Computed values

Compound	Symmetry	Theory	Remark	Highest optical phonon frequency at Γ [cm⁻¹]
F5InMn	Immm, #71	r²SCAN+U	has imaginary modes; without LO-TO splitting	657
Ag2GeK2S4	Fddd, #70	r²SCAN	without LO-TO splitting	391
Cu2F8Sr	I422, #97	r²SCAN	has imaginary modes; without LO-TO splitting	671
Cs2N2Tb6Te7	C2/m, #12	r²SCAN+rVV10	without LO-TO splitting	575
Fe3H6O14S2Tl	R-3m, #166	r²SCAN+U	without LO-TO splitting	3626
F5InSn	Immm, #71	r²SCAN	has imaginary modes; without LO-TO splitting	533
Cu2F2SeSr2Te	P4mm, #99	r²SCAN	without LO-TO splitting	289
SrTiGeO5	P21/c	r²SCAN	without LO-TO splitting	880
ordered Ba1.5Sr0.5SiO4	P-3m1, #164	r²SCAN	has imaginary modes; without LO-TO splitting	974
ZnSnTeO6	P321	r²SCAN	without LO-TO splitting	794
Ba2F10Mg2Mn	C2/m, #12	r²SCAN+U	has imaginary modes; without LO-TO splitting	524
Cl5Tl3Zn	I4/mcm, #140	r²SCAN+rVV10	has imaginary modes; without LO-TO splitting	293
AlCa2ScSe5	Cmc21, #36	r²SCAN	without LO-TO splitting	439
ordered Mg0.4Cd0.6Se	I-4m2, #119	r²SCAN+rVV10	without LO-TO splitting	320
HfS5Y2	Cmcm, #63	r²SCAN+rVV10	has imaginary modes; without LO-TO splitting	401
AsTeCl	P3m1	r²SCAN+rVV10	without LO-TO splitting	246